First-principles data

Formula & Space group & System & Method & Remark & Result \\
\hline
ZnBeTe$_2$ & I$\bar{4}$2d & - & TM & - & harmonic average of the effective mass of holes over crystal directions 0.278 m_e \\
Pt$_2$Rh$_2$Ti$_3$ & C2/m & Zn$_{Pt}$ defect, 1 in 8 & r2SCAN+rVV10 & - & substitution energy E$_{sub}$ 1.1 eV \\
Cu$_4$PdPt$_4$ & I4/mmm & neutral H$_{i}$ defect, 27-atom cell, from the pure elements & HSE & doubtful: it includes the strain energy of another functional's geometry & defect formation enthalpy ΔH$_f$ 0.1 eV \\
Zn$_4$AuPd$_3$ & P4/mmm & - & PET-OMat-S (machine-learned potential) & - & atomic volume 15 Å³ per atom \\